Calculations on BaSn3S4 in Cmmm with HSEsol yield a computed band-gap energy of 0.3 eV.

With HSE06, we obtain for Ruddlesden-Popper Sr2TiO4 in I4/mmm a computed direct band gap of 3.691 eV.

With PET-OMat-S+D3(BJ) (machine-learned potential), we obtain for Ga2InB3N6 in P-62m a mean atomic volume of 14 Å³ per atom.

Calculations on a sheet of zinc dibromide with r2SCAN yield an E_vac − E_VBM of 7.4 eV.

With r2SCAN+rVV10, we obtain for VMnSe3 in #11 a lattice parameter a of 6.747 Å, a cell length b of 3.490 Å, a unit cell dimension c of 9.091 Å, a D_calc of 5.610 g/cm^3, a mean nearest-neighbour distance of 2.480 Å and a β (conventional cell) of 108.5 degrees.

With SevenNet-l3i5+D3(BJ) (machine-learned potential), we obtain for Ca6SO2F6 in #162 a mean atomic volume of 15 Å³ per atom.

Calculations on Zr2CoPtCu2In2 in P-4m2 with PBEsol yield a lowest Γ-point phonon frequency excluding acoustic modes (imaginary reported as negative) of 49.38 cm-1.

Calculations on Ba3GeS4 in #123 (on the lattice of Ba3SnS4) with PBEsol yield a me* of 0.27 m₀.

Calculations on Sb3Se4 in R-3m with vdW-DF yield a formation energy of -0.2 eV atom⁻¹.

Calculations on V3Ta3N10 in #38 (-0.5% biaxial strain in the (001) plane) with r2SCAN yield a mean atomic volume of 12 Å³ per atom.

Calculations on ordered ZnS0.5Se0.25Te0.25 in #156 with PBEsol+D3 yield a computed band-gap energy of 0.2 eV.

With r2SCAN, we obtain for Al4Ir2Fe in #139 a D(E) averaged from about 0.4 eV below to about 0.4 eV above EF of 0.284 states/eV per atom.